r2SCAN+SOC predicts that the trigonal MoTa$_5$(10$\bar{1}$0) surface (space group P$\bar{3}$m1) (12.0 Å thin film) has a work function of 3.84 eV.

LDA predicts that the L21 InPd$_2$Zr(1 1 0) surface (4.6 Å thin film) (remark: doubtful: it includes the strain energy of another functional's geometry) has a surface energy of 1.68 J/m2.

optB88-vdW gives the (100) surface of Li2O (space group P42/mnm) (10.7 Å film) an ionization energy of 3.16 eV.

HSE06 gives the (001) surface of CoNi2Sn4 (space group C2/m) (15.0 Å film) a calculated band gap of 0.00 eV.

r2SCAN+D3(BJ) predicts that trigonal GaInSe$_2$ (space group P3m1) has a volume of 26.9 Å³/atom.

LDA predicts that a Sn dopant on an As site (next to 1 Ga and 3 In) in triclinic GaIn$_5$N$_4$As$_2$ (space group P1) (site fraction 1/4) has a density of states within about 0.4 eV of the Fermi level of 0.100 states/eV per atom.

r2SCAN gives Co16Ni2P9 (space group P1) (far pair) (remark: doubtful) a shortest distance between the two Ni atoms of 3.781 Å.

r2SCAN+SOC gives a neutral La vacancy in tetragonal Ga$_5$RhLa (space group P4/mmm) (vs. pure elements, 28 atoms/cell) (remark: doubtful: it includes the strain energy of another functional's geometry) a defect formation energy of 3.54 eV.

PBEsol predicts that tetragonal AuRhNb (space group I4mm) has a volume of 16.0 Å³/atom.

PBEsol gives BaCo2O3 (space group P2/m) (remark: doubtful: it relaxed to a cell whose proportions differ from the given one's by over 8%) a net moment of 0.43 μB/atom.

SevenNet-l3i5 (machine-learned potential) gives monoclinic Ga$_3$InY$_8$O$_2$ (space group Pm) an energy of formation of -1.14 eV/atom.

PBEsol gives the (11-20) surface of Sc2Te3 (space group R-3) (7.0 Å film) a surface energy of 0.58 J/m2.

TM predicts that the monoclinic Ca$_2$N$_2$S(0 1 0) surface (space group C2/c) (3.9 Å thin film) (remark: doubtful: it includes the strain energy of another functional's geometry) has a surface energy of 0.86 J/m2.

BEEF-vdW predicts that Sr4Pt2Cu6PbAs7 (space group Cm) (far pair) has a density of states within about 0.4 eV of the Fermi level of 0.374 states/eV per atom.

rev-vdW-DF2 predicts that the cubic SnMgSr$_2$(1 1 0) surface (space group Fm$\bar{3}$m) (11.3 Å thin film) (remark: doubtful: it includes the strain energy of another functional's geometry) has a surface energy of 0.58 J/m2.

vdW-DF-cx gives a (100)-cut slab of Ga$_2$La$_2$Mg (about 8 Å thick, orientation given in the ordered crystal's axes, with tin in place of the outermost gallium) a calculated band gap of 0.00 eV.

PBEsol gives the (10-11) surface of Ir3Cu2 (space group R-3m) (4.6 Å film) (remark: doubtful: the cells may differ in a second way, such as a distortion that only some of them made, so their differences needn't come from the stated change) a work function of 5.21 eV.

LDA predicts that the (001) surface of AuSn2 (space group C2/c) (10.7 Å film) (remark: doubtful: it includes the strain energy of another functional's geometry) has a surface energy of 0.73 J/m2.

r2SCAN predicts that a neutral Pd vacancy in monoclinic Zn$_7$Pd$_2$Zr$_3$ (space group C2/m) (36-atom simulation cell) has a mean outward shift of the defect site's first shell of neighbours of -0.115 Å and a largest shift of a host atom of 0.157 Å.

MACE-MPA-0 (machine-learned potential) predicts that orthorhombic Hg$_4$SSe$_3$ (space group Amm2) has a bulk modulus of 41 GPa.

rVV10 predicts that a neutral Sn-on-Hf antisite (site 1 of 4) in monoclinic SnHf$_4$Se$_9$Te (space group Cm) (30-atom simulation cell) has a density of states within about 0.4 eV of the Fermi level of 0.249 states/eV per atom.

r2SCAN predicts that triclinic Sc$_4$Y$_2$As$_3$Te$_3$ (space group P$\bar{1}$) has a density of states within about 0.4 eV of the Fermi level of 0.445 states/eV per atom and an energy of mixing from Sc2AsTe and Y2AsTe in the R-3m structure of 15.21 meV/atom.

PBEsol predicts that Nb4AlSiC2 (space group P-6m2) has a density of states within about 0.4 eV of the Fermi level of 0.384 states/eV per atom.

r2SCAN+D3(BJ) gives a sheet of AgS2 (space group Fmmm) (1 layer) a calculated smallest direct gap of 1.095 eV.

rVV10 predicts that the 4H-silver(10$\bar{1}$1) surface (space group P6$_3$/mmc) (11.4 Å thin film) (remark: doubtful: it includes the strain energy of another functional's geometry) has a surface energy of 1.08 J/m2. In experiments on Ag (Fm-3m), the mean surface energy is 1.1 J/m² (at the melting point).

PBEsol predicts that the tetragonal AuPdV(1 1 0) surface (space group I4mm) (3.9 Å thin film) has a density of states within about 0.2 eV of the Fermi level of 1.077 states/eV per atom and a spin polarisation near the Fermi level of 6.19 %.

PBEsol predicts that Sc3SnO (space group C2/m) has a density of states within about 0.4 eV of the Fermi level of 0.868 states/eV per atom.

rev-vdW-DF2 gives the (11-20) surface of Mg6Pd2Zn (space group P-3m1) (4.6 Å film) (remark: doubtful: it includes the strain energy of another functional's geometry) a surface energy of 0.79 J/m2.

GAM predicts that a neutral W-on-Mo antisite (next to 1 Mo and 7 W) in TaW8Mo3 (space group C2/m) (36-atom cell, from the pure elements) (remark: doubtful: it includes the strain energy of another functional's geometry) has a defect formation energy of -0.04 eV.

rev-vdW-DF2 predicts that an Au dopant on a Cu site in tetragonal CuRhHf$_4$ (space group P4/mmm) (site fraction 1/4) has a density of states within about 0.4 eV of the Fermi level of 0.675 states/eV per atom.

r2SCAN+D3(BJ) predicts that monoclinic Al$_3$B$_5$N$_5$P$_3$ (space group Cm) has a volume of 10.8 Å³/atom.

HSE06 predicts that the (110) surface of ScZrN2 (space group P4/mmm) (4.5 Å film) has a density of states within about 0.2 eV of the Fermi level of 0.279 states/eV per atom.